Formula  Space group  Functional  Density of states within about 0.2 eV of the Fermi level [states/eV per atom]
V3MoSi2  No. 42  DFT (LDA)  1.088